{"compound": "rock-salt zirconium monocarbide", "space_group": "Fm-3m, no. 225", "method": "r²SCAN", "density-of-states ratio g(EF)/⟨g(E)⟩ (average taken on the fuller side)": 0.5, "mean DOS on the fuller side of the Fermi level [per eV per atom]": 0.26}
{"compound": "ZrAl4C4", "space_group": "P-3m1", "method": "r²SCAN", "density-of-states ratio g(EF)/⟨g(E)⟩ (average taken on the fuller side)": 0.38, "mean DOS on the fuller side of the Fermi level [per eV per atom]": 0.36}
{"compound": "zirconium thallium carbide MAX phase", "method": "r²SCAN", "density-of-states ratio g(EF)/⟨g(E)⟩ (average taken on the fuller side)": 0.41, "mean DOS on the fuller side of the Fermi level [per eV per atom]": 0.68}